Cu₃AlTe₃ (Pnma, #62), (210) face by r2SCAN => surface energy 0.30 J/m2
Ge₂NbN₄ (P6₃/mmc, #194) by r2SCAN => bulk modulus 102 GPa
Sc₂Co₃Ga (P6₃/mmc, #194) by PBEsol => bulk modulus 157 GPa
Hf₂SbAs (P6₃/mmc, #194) by r2SCAN => volume 21.6 Å³/atom